First-principles data

Li2Mg9HfW4O24 (R3) by r2SCAN+U => energy of formation -2.77 eV/atom
strontium zirconium titanium nitride (Sr2ZrTiN4) (P4/nmm, tetragonal) by r²SCAN => energy of formation -1.57 eV/atom
Ta2NbO4(PO4)2F (P21/c, monoclinic) by r2SCAN+rVV10 => energy of formation -2.86 eV/atom
CuHf4Ge4Se12 (R3m, rhombohedral) by r2SCAN+D4 => energy of formation -0.92 eV/atom
copper tantalum oxide (CuTa2O6) (P1, triclinic) by r²SCAN => energy of formation -2.52 eV/atom
magnesium scandium indium sulfide (MgScInS4) (P4122, tetragonal) by r2SCAN+rVV10 => energy of formation -1.55 eV/atom
Bi2MoO5Cl2 (C2/m, monoclinic) by r2SCAN+rVV10 => energy of formation -1.67 eV/atom
sodium tantalum tungsten nitride (Na2TaW5N8) (Pmmn, orthorhombic) by r²SCAN => energy of formation -0.70 eV/atom